First-principles data

When V2SnC MAX phase (P6_3/mmc) is calculated with DFT-PBEsol, the net magnetic moment μ is 0.00 μ_B/atom. When Y2Cu2In (Cmmm) is calculated with DFT (r2SCAN), the net magnetic moment μ is 0.00 μ_B/atom. When monoclinic LiRhF4 (P2/c) is calculated with DFT (r2SCAN), the net magnetic moment μ is 0.00 μ_B/atom. We ran DFT (r2SCAN) on Li2MgPt4Zn (P4/mmm) and found that its net magnetic moment μ is 0.00 μ_B/atom. When cubic Zn3Al (Pm-3m) is calculated with DFT (r2SCAN), the net magnetic moment μ is 0.00 μ_B/atom. When Mg2Rh (Pnma) is calculated with DFT (r2SCAN), the net magnetic moment μ is 0.00 μ_B/atom. When monoclinic AgI2 (C2/m) is calculated with r2SCAN+rVV10, the net magnetic moment μ is 0.00 μ_B/atom. We ran DFT-PBEsol on tetragonal Th2RuN2 (I4/mmm) and found that its net magnetic moment μ is 0.00 μ_B/atom. We ran rev-vdW-DF2 on tetragonal ZrGeTe (P4/nmm) and found that its net magnetic moment μ is 0.00 μ_B/atom. We ran DFT (r2SCAN) on cubic protactinium monoxide (Fm-3m) and found that its net magnetic moment μ is 0.26 μ_B/atom. We ran r2SCAN+rVV10 on tetragonal Ba2SrI6 (I4/mmm) and found that its net magnetic moment μ is 0.00 μ_B/atom. When NaCdAs (Pnma) is calculated with hybrid DFT (HSE06), the net magnetic moment μ is 0.00 μ_B/atom. When KCO3 (P-1) is calculated with DFT (r2SCAN), the net magnetic moment μ is 0.00 μ_B/atom. When rhombohedral sodium aluminium sulfate (R-3) is calculated with DFT (r2SCAN), the net magnetic moment μ is 0.00 μ_B/atom. When rhombohedral Rh3PtGaSi3 (R3) is calculated with DFT-PBE, the net magnetic moment μ is 0.00 μ_B/atom. When RhIr2PtAl4 (P4/mmm) is calculated with DFT (r2SCAN), the net magnetic moment μ is 0.00 μ_B/atom. We ran rev-vdW-DF2 on rhombohedral NaAcTi2O6 (R3) and found that its net magnetic moment μ is 0.00 μ_B/atom. We ran r2SCAN+rVV10 on hexagonal Pr3TiSb5 (P6_3/mcm) (remark: 4f moments left out) and found that its net magnetic moment μ is 0.00 μ_B/atom. When hexagonal Ba2Mo3As3 (P-6m2) is calculated with DFT-PBEsol, the net magnetic moment μ is 0.00 μ_B/atom. We ran r2SCAN+rVV10 on hexagonal PbZrCl2 (P-6m2) and found that its net magnetic moment μ is 0.00 μ_B/atom. We ran r2SCAN+rVV10 on orthorhombic BaHgSnS4 (Ama2) and found that its net magnetic moment μ is 0.00 μ_B/atom. We ran r2SCAN+rVV10 on hexagonal MoPoSe2 (P-6m2) and found that its net magnetic moment μ is 0.00 μ_B/atom. We ran r2SCAN+D4 on cubic LiGa(CN)4 (P-43m) and found that its net magnetic moment μ is 0.00 μ_B/atom. We ran DFT (r2SCAN) on rhombohedral SrLuTcH6 (R3m) and found that its net magnetic moment μ is 0.00 μ_B/atom. When monoclinic BaSn(BO3)F (Pm) is calculated with r2SCAN+rVV10, the net magnetic moment μ is 0.00 μ_B/atom. We ran DFT (r2SCAN) on cubic Th4SbTe3 (Pm-3m) and found that its net magnetic moment μ is 0.00 μ_B/atom. We ran DFT (r2SCAN) on K2Ta2WO9 (P3m1) and found that its net magnetic moment μ is 0.00 μ_B/atom. We ran r2SCAN+U on rhombohedral Gd2NiCoO6 (R-3) (remark: the magnetic order is undecided) and found that its net magnetic moment μ is 1.70 μ_B/atom. We ran DFT (r2SCAN) on tetragonal rubidium metatitanate (I4mm) and found that its net magnetic moment μ is 0.00 μ_B/atom. We ran DFT (r2SCAN) on cubic RbBaIrH6 (F-43m) and found that its net magnetic moment μ is 0.00 μ_B/atom. We ran r2SCAN+rVV10 on CaTe2Br (C2) and found that its net magnetic moment μ is 0.00 μ_B/atom. When monoclinic PdBrCl (P2_1) is calculated with rev-vdW-DF2, the net magnetic moment μ is 0.00 μ_B/atom.